r²SCAN+rVV10 predicts that α-cristobalite SiO2(101) (4.9 single silanols per nm²) with adsorbed POCl3 (adsorbed without dissociation, 0.61/nm²) has a q_ads (Bader, net) of 0.03 e and an adsorption-induced vacuum level shift of -0.55 eV.
rev-vdW-DF2 predicts that MoCp(CO) adsorbed on Mo(321) has a total net Bader charge summed over the adsorbate atoms of -1.24 e, a work-function difference between the surface with and without the adsorbate, one adsorbate per 1.11 nm² of -0.35 eV and a highest harmonic vibrational frequency of the adsorbate of 3151 cm-1.
rev-vdW-DF2 gives N adatom on Rh(111) already carrying 6.0 NH species/nm² (periodic surface cell of 1.01 square nanometres) (remark: the layer rearranges into a higher form than its reference, and a lower one may exist) a total net Bader charge summed over the adsorbate atoms of -0.70 e, a change in surface work function after adsorption of 0.04 eV and a highest harmonic vibrational frequency of the adsorbate of 533 cm-1.
rev-vdW-DF2 gives N2H4 adsorbed on Ru(0001) precovered with 1.9 (Cp) per nm² (1.59 nm² cell) a total net Bader charge summed over the adsorbate atoms of 0.12 e, a change in surface work function after adsorption of -0.52 eV and a highest harmonic vibrational frequency of the adsorbate of 3344 cm-1.
r²SCAN+rVV10 gives SiMe3(OH) adsorbed on hydroxylated monoclinic HfO2(-111), with 2.3 terminal OH and 2.3 bridging OH per nm² (adsorbed without dissociation, 0.76/nm²) a q_ads (Bader, net) of 0.01 e and an adsorption-induced vacuum level shift of -0.49 eV.
r²SCAN+rVV10 gives Pt(MeCp)Me3 adsorbed on amorphous Al2O3 with 7.2 F per nm² (adsorbed without dissociation, 0.90/nm²) (remark: one small patch, and a learned potential made the glass; the surface is metastable, as it has a lower form) a q_ads (Bader, net) of 0.08 e and an adsorption-induced vacuum level shift of -0.96 eV.
r²SCAN+rVV10 gives H2S on the clean bixbyite In2O3(111) surface (adsorbed without dissociation, 0.56/nm²) (remark: at best metastable, as a reacted form is lower in r2SCAN+rVV10) a q_ads (Bader, net) of 0.09 e and an adsorption-induced vacuum level shift of -0.20 eV.
r²SCAN+rVV10 predicts that atomic F adsorbed on Cu(100), with half a layer of Cl in fourfold hollows (c(2×2)) (coverage 0.99 per nm²) has a q_ads (Bader, net) of -0.73 e, a Φ(with adsorbate) − Φ(without adsorbate) of 0.25 eV and a modulus of the adsorbate's Hirshfeld-projected spin magnetic moment of 0.00 μ_B.
rev-vdW-DF2 predicts that an adsorbed H atom on the mixed Co–Si termination of CoSi(100) in the presence of preadsorbed O (7.7 atoms nm⁻²) (periodic surface cell of 1.17 square nanometres) (remark: the surface itself rearranges; the layer rearranges into a lower form than its reference; an adsorbed state may be short-lived; the layer has a lower arrangement that the search missed) has a total net Bader charge summed over the adsorbate atoms of -0.34 e, a change in surface work function after adsorption of 0.02 eV and a highest harmonic vibrational frequency of the adsorbate of 1653 cm-1.
rev-vdW-DF2 predicts that NO on MeCp-covered Ir(111) (MeCp coverage 1.9 nm⁻²) (periodic surface cell of 1.61 square nanometres) has a total net Bader charge summed over the adsorbate atoms of -0.66 e, a change in surface work function after adsorption of 0.17 eV and a highest harmonic vibrational frequency of the adsorbate of 1359 cm-1.
r²SCAN+rVV10 predicts that SiMe3(NHSiMe3) adsorbed on fluorinated wurtzite ZnO(10-10), with 11.9 F per nm² (adsorbed without dissociation, 0.50/nm²) (remark: the surface is metastable, as it has a lower form; a bond of the surface opens) has a q_ads (Bader, net) of 0.23 e and an adsorption-induced vacuum level shift of -1.15 eV.